Computed values

| compound | system | functional | remark | mean bond length ⟨r⟩ of the stretching bonds [Å] |
|---|---|---|---|---|
| α-cristobalite SiO2(101) surface with 4.9 NH2/nm² | band of the antisymmetric N-H stretch of weakly hydrogen-bonded NH2 bonded to Hf and Si (one mode per cell) at the reacting site after the step N-H* + HfCl4 → N-HfCl3* + HCl, 1.6 nm² cell | rev-vdW-DF2 | one of several forms of this termination; the product may have lower forms | 1.029 |